C₅H₉N₃O₂ in No. 14 was studied in r2SCAN+rVV10 shifted to the HSE06 gap, where its static refractive index n(0) equals 1.62, its ion-clamped dielectric constant equals 2.61, its 589 nm refractive index equals 1.64, its long-wavelength refractive-index anisotropy equals 0.192, its 589 nm birefringence equals 0.204 and its reciprocal dispersive power equals 47.
Within r2SCAN shifted to the HSE06 gap, Sr₃MgSi₂O₈ in No. 164 is found to have a static refractive index n(0) of 1.72, an ion-clamped dielectric constant of 2.97, a 589 nm refractive index of 1.74, a long-wavelength refractive-index anisotropy of 0.034, a 589 nm birefringence of 0.035 and a reciprocal dispersive power of 63.
CaMoF6 in R-3 was studied in r2SCAN+U shifted to the HSE06 gap, where its static refractive index n(0) equals 1.51, its ion-clamped dielectric constant equals 2.27, its 589 nm refractive index equals 1.53, its long-wavelength refractive-index anisotropy equals 0.013, its 589 nm birefringence equals 0.018 and its direct-transition absorption onset at α = 1 × 10⁴ cm⁻¹ equals 2.40 eV.
Rb₃GdF₆ in No. 5 was studied in r2SCAN shifted to the HSE06 gap, where its static refractive index n(0) equals 1.42, its ion-clamped dielectric constant equals 2.01, its 589 nm refractive index equals 1.42, its long-wavelength refractive-index anisotropy equals 0.003, its 589 nm birefringence equals 0.003 and its reciprocal dispersive power equals 98.
Within r2SCAN+U+rVV10 shifted to the HSE06 gap, NaVBr₄ in No. 2 is found to have a static refractive index n(0) of 1.97, an ion-clamped dielectric constant of 3.88, a 589 nm refractive index of 2.08, a long-wavelength refractive-index anisotropy of 0.179, a 589 nm birefringence of 0.267 and a direct-transition absorption onset at α = 1 × 10⁴ cm⁻¹ of 2.58 eV.
Within r2SCAN+rVV10 shifted to the HSE06 gap, Er(IO₃)₃·2H₂O in No. 2 is found to have a static refractive index n(0) of 1.93, an ion-clamped dielectric constant of 3.71, a 589 nm refractive index of 1.97, a long-wavelength refractive-index anisotropy of 0.080, a 589 nm birefringence of 0.091 and a reciprocal dispersive power of 32.
Ca6MoO8 in I4/mmm was studied in r2SCAN+U shifted to the HSE06 gap, where its static refractive index n(0) equals 1.92, its ion-clamped dielectric constant equals 3.70, its 589 nm refractive index equals 1.97, its direct-transition absorption onset at α = 1 × 10⁴ cm⁻¹ equals 3.48 eV, its theoretical onset energy in excess of the band gap Eg equals 1.67 eV and its direct-transition absorption onset at α = 10 × 10⁴ cm⁻¹ equals 4.15 eV.
Within r2SCAN+rVV10 shifted to the HSE06 gap, C₆H₈BrN in No. 62 is found to have a static refractive index n(0) of 1.78, an ion-clamped dielectric constant of 3.15, a 589 nm refractive index of 1.83, a long-wavelength refractive-index anisotropy of 0.257, a 589 nm birefringence of 0.284 and a reciprocal dispersive power of 20.
Within r2SCAN+rVV10 shifted to the HSE06 gap, RbZnSb in No. 187 is found to have a static refractive index n(0) of 2.94, an ion-clamped dielectric constant of 8.66, a 589 nm refractive index of 3.28, a long-wavelength refractive-index anisotropy of 1.035, a 589 nm birefringence of 1.252 and a direct-transition absorption onset at α = 1 × 10⁴ cm⁻¹ of 1.31 eV.
Pb2(BO3)Br in P321 was studied in r2SCAN shifted to the HSE06 gap + spin-orbit coupling, where its static refractive index n(0) equals 2.04, its ion-clamped dielectric constant equals 4.15, its 589 nm refractive index equals 2.12, its long-wavelength refractive-index anisotropy equals 0.024, its 589 nm birefringence equals 0.030 and its reciprocal dispersive power equals 17.
Rb4As2Se5 in Cm was studied in r2SCAN+rVV10 shifted to the HSE06 gap, where its static refractive index n(0) equals 2.08, its ion-clamped dielectric constant equals 4.34, its 589 nm refractive index equals 2.24, its long-wavelength refractive-index anisotropy equals 0.205, its 589 nm birefringence equals 0.282 and its direct-transition absorption onset at α = 1 × 10⁴ cm⁻¹ equals 2.64 eV.
Within r2SCAN+rVV10 shifted to the HSE06 gap, Y₂SnI₂ in No. 164 is found to have a static refractive index n(0) of 3.52, an ion-clamped dielectric constant of 12.4, a 589 nm refractive index of 2.26, a long-wavelength refractive-index anisotropy of 0.934, a 589 nm birefringence of 1.825 and a direct-transition absorption onset at α = 1 × 10⁴ cm⁻¹ of 0.83 eV.
Within r2SCAN shifted to the HSE06 gap, Li₃CeS₃ in No. 148 is found to have a static refractive index n(0) of 1.95, an ion-clamped dielectric constant of 3.80, a 589 nm refractive index of 1.99, a long-wavelength refractive-index anisotropy of 0.015, a 589 nm birefringence of 0.014 and a reciprocal dispersive power of 31.
Within r2SCAN shifted to the HSE06 gap, K2CuMnS4 in Fddd is found to have a static refractive index n(0) of 2.70, an ion-clamped dielectric constant of 7.31, a 589 nm refractive index of 2.07, a long-wavelength refractive-index anisotropy of 0.674, a 589 nm birefringence of 0.359 and a direct-transition absorption onset at α = 1 × 10⁴ cm⁻¹ of 1.10 eV.
NaAlAs₂O₇ in No. 14 was studied in r2SCAN shifted to the HSE06 gap, where its static refractive index n(0) equals 1.71, its ion-clamped dielectric constant equals 2.92, its 589 nm refractive index equals 1.73, its long-wavelength refractive-index anisotropy equals 0.018, its 589 nm birefringence equals 0.018 and its reciprocal dispersive power equals 55.
TbTmSi₂O₇ in No. 5 was studied in r2SCAN shifted to the HSE06 gap, where its static refractive index n(0) equals 1.71, its ion-clamped dielectric constant equals 2.93, its 589 nm refractive index equals 1.73, its long-wavelength refractive-index anisotropy equals 0.053, its 589 nm birefringence equals 0.055 and its reciprocal dispersive power equals 67.